Computed values

Within DFT (r2SCAN), a Zn atom (bonded to 4 O; 3.58 Å from the defect) at an O vacancy (charge +2; the missing O was bonded to 1 In, 1 Ga and 2 Zn; nearest metals Zn at 1.7 Å, In at 2.3 Å, Ga at 2.5 Å, Zn at 3.1 Å and Zn at 3.3 Å) in non-crystalline In–Ga–Zn oxide with [In]:[Ga]:[Zn] = 1:1:2 (remark: not checked against measurements; a learned potential made the glass; includes a lasting rearrangement of the glass; without the cell's charged background, about 0.2 eV higher per unit of positive charge; with the core hole its sign may differ) is found to have an initial-state Zn 1s binding-energy shift (relative to its element's mean in the defect-free film) of 0.40 eV and an initial-state Zn 1s binding-energy shift (relative to the same atom without the defect) of 0.24 eV. gaseous AlBr3(NH3) was studied in PBE0-D3(BJ), where its dipole moment equals 5.93 D, its HOMO energy equals -7.89 eV, its calculated HOMO-LUMO gap equals 6.68 eV, its zero-point energy equals 113.2 kJ/mol, its standard entropy at 298 K equals 399 J/(mol K) and its harmonic wavenumber of the strongest infrared band equals 1288 cm-1.